First-principles data

3C-carborundum, interstitial Ta diffusion, +1 charge state
functional: DFT-r2SCAN
remark: r2SCAN's barrier changed by -0.30 eV from the smaller supercell to the larger, so it may not be converged in the cell's size; In r2SCAN, at the lowest form, the triplet lies only +0.33 eV from the closed shell before it relaxes, and it has a path only in the smaller cell
migration barrier (in all three dimensions): 1.24 eV

thallous dichromate (Tl2Cr2O7) [P-1, #2], migration of the Tl vacancy, ion charge: 1, path: the easiest
functional: HSE06 on a learned potential's paths
migration barrier: 0.48 eV

TiO2, Al migration by the vacancy mechanism, anatase, on Ti's site, paired with a vacancy of Ti, charge -5
functional: DFT-HSE06
remark: The guest and the vacancy have formal charges of one sign, so they may repel, and be kept together only by the definition; this method missed its lab check
migration barrier (within the (1 0 -1) plane): 2.26 eV

wurtzite aluminium nitride, interstitial Zn diffusion, neutral
functional: DFT-r2SCAN
migration barrier (within the (0 0 1) plane): 0.40 eV
upper bound on the migration barrier (in all three dimensions): 2.04 eV

BAs, Sn migration by the interstitial mechanism, zinc-blende, charge +2
functional: RPA+ on HSE06's orbitals
remark: r2SCAN's barrier changed by +1.13 eV from the smaller supercell to the larger, so it may not be converged in the cell's size; In r2SCAN the search met a form with two or more host atoms on other elements' sites, 2.9 eV under the path's top; this method missed its lab check
migration barrier (in all three dimensions): 3.07 eV

diamond-cubic germanium, interstitial Zn diffusion, neutral
functional: RPA+ on r2SCAN's orbitals
remark: At the lowest form or the saddle a carrier is only weakly bound, and spreads over much of the supercell; r2SCAN's gap at that k-point is only 0.23 eV in one structure, and the RPA is unsure at small gaps
migration barrier (in all three dimensions): 0.69 eV

Al2O3 [R-3c], Sc migration by the vacancy mechanism, corundum, on Al's site, paired with a vacancy of Al, charge -3
functional: DFT-r2SCAN
migration barrier (in all three dimensions): 2.52 eV
top of the highest hop in which the guest moves: 2.33 eV

α-quartz germanium oxide, interstitial Pd diffusion, +2 charge state
functional: DFT-r2SCAN
migration barrier (along [0 0 1]): 0.90 eV
upper bound on the migration barrier (in all three dimensions): 1.67 eV

CaF2 [Fm-3m], Au migration by the interstitial mechanism, fluorite-type, charge +1
functional: DFT-HSE06
migration barrier (in all three dimensions): 0.90 eV

calcium wolframate (CaWO4) [I4_1/a, #88], migration of the Ca vacancy, ion charge: 2, path: the easiest
functional: r2SCAN on a learned potential's paths
migration barrier: 2.00 eV

beta-trilithium tantalate, interstitial Li diffusion, ion charge: 1, path: the easiest
functional: r2SCAN on a learned potential's paths
migration barrier: 0.36 eV

ZnSe, In migration by the interstitial mechanism, zinc-blende, charge +3
functional: DFT-HSE06
remark: this method missed its lab check
migration barrier (in all three dimensions): 1.76 eV

zinc-blende gallium monophosphide, interstitial Cl diffusion, -1 charge state
functional: RPA+ on HSE06's orbitals
remark: not checked against measurements
migration barrier (in all three dimensions): 0.68 eV

Zr3O [R-3c, #167], migration of the O vacancy, path: the easiest
functional: r2SCAN on a learned potential's paths
migration barrier: 2.08 eV

Ag3SbS4 [I-42m, #121], migration of the Ag vacancy, ion charge: 1, path: the easiest
functional: HSE06 on a learned potential's paths
migration barrier: 0.44 eV

trigonal yttrium oxide fluoride, migration of the Y vacancy, ion charge: 3, path: the easiest
functional: r2SCAN on a learned potential's paths
migration barrier: 3.24 eV

bixbyite scandium(III) oxide, interstitial Mg diffusion, +2 charge state
functional: RPA+ on HSE06's orbitals
remark: 1 of the search's elastic bands or relaxations gave no result, which could hide a lower path; this method missed its lab check
migration barrier (in all three dimensions): 1.63 eV

HfO2 [P21/c], Mn migration by the interstitial mechanism, monoclinic, charge +2, unpaired electrons: 3
functional: DFT-r2SCAN
remark: If the spin changes on the way, to 5 unpaired electrons, the barrier in r2SCAN could be as low as 2.97 eV; If the spin changes on the way, to 5 unpaired electrons, the barrier in HSE06 could be as low as 2.69 eV
migration barrier (along [1 0 1]): 3.37 eV
upper bound on the migration barrier (in all three dimensions): 3.64 eV

β-trisilicon tetranitride, interstitial C diffusion, -2 charge state
functional: RPA+ on r2SCAN's orbitals
remark: this method missed its lab check
migration barrier (along [0 0 1]): 1.67 eV

ZnO [P63mc], V migration by the interstitial mechanism, wurtzite, charge +3, unpaired electrons: 2
functional: DFT-r2SCAN
remark: In r2SCAN a form with the displaced host atom further from the guest, or the host further rearranged, lies up to 0.3 eV below the lowest compact form
migration barrier (in all three dimensions): 1.16 eV

zinc-blende boron nitride, interstitial Au diffusion, +1 charge state
functional: DFT-HSE06
migration barrier (in all three dimensions): 3.61 eV

zinc-blende ZnTe, interstitial vanadium diffusion, +2 charge state, unpaired electrons: 3
functional: DFT-HSE06
remark: The search reached its limit of time before it had tried every likely hop, so a lower path is likelier than usual; this method missed its lab check
migration barrier (in all three dimensions): 1.46 eV

MgO [Fm-3m], Li migration by the interstitial mechanism, rock-salt, charge +1
functional: DFT-r2SCAN
migration barrier (in all three dimensions): 1.46 eV

β-gallia, interstitial Pt diffusion, neutral
functional: RPA+ on r2SCAN's orbitals
remark: this method missed its lab check
migration barrier (along [0 1 0]): 0.90 eV